Simulation summary

According to RPBE//r²SCAN+rVV10, the reaction N(surface) + O2(g) → 2 O(surface) + 1/2 N2(g) on initially clean (100) surface of TiN after 2.8 N per nm² have each been replaced by 2 O (0.71 nm² cell) (remark: not checked against measurements; a rebuilt layer, which a real surface needn't reach) has an avg. reaction energy, zero to current coverage of -5.17 eV. According to GGA-PBEsol, wurtzite GaN alloyed with Ca and Nb at 4.17% and 2.08% of the cation sites, respectively (stress-free, one quasi-random Ga45Ca2NbN48 cell) (remark: the same calculation in HSE06 missed its lab check) has a calculated E$_{gap}$ (counting any defect levels) of 1.7 eV. At the r²SCAN level, H interstitial in 3:2:1 (In:Ga:Zn) amorphous In-Ga-Zn oxide (mean over samples) (remark: a learned potential made the glass; not checked against measurements; the RPA puts such levels lower in energy) shows an E$_{CBM}$ − ε(+1/-1) for the lowest-energy site at each q (hydride only at q = -1) of -1.11 eV. According to transition-state theory on optB88-vdW//r²SCAN+rVV10, the reaction O-H* + HfCpCl3 → O-HfCl3* + CpH (HfCpCl3 = trichloro(cyclopentadienyl)hafnium) on hydroxylated monoclinic ZrO$_2$ (-111) surface with a bridging OH density of 4.5 nm⁻² (1.33 nm² cell, gas at 10 Pa) (remark: r2SCAN+rVV10 missed its lab check on sticking probabilities; a higher saddle may lie on the way; includes a rearrangement of the surface) has a log10 of the net rate per site in s⁻¹ at 150 °C, ignoring competing reactions of 3.3, a log10 of the net rate per site in s⁻¹ at 250 °C, ignoring competing reactions of 4.1, a log10 of the net rate per site in s⁻¹ at 350 °C, ignoring competing reactions of 4.1 and a log10 of the net rate per site in s⁻¹ at 450 °C, ignoring competing reactions of 4.0.